DFT results

[r²SCAN] VWCr [Cmcm]: N(EF) with SOC = 0.44 per eV per atom, E_coh with spin-orbit coupling = 5.21 eV per atom
[r²SCAN] SrPtGa [P213]: N(EF) with SOC = 0.42 per eV per atom